Ta3Mo2 in I4/mmm, (110) facet, thickness t = 6.8 Å / GGA-PBEsol / WF: 4.73 eV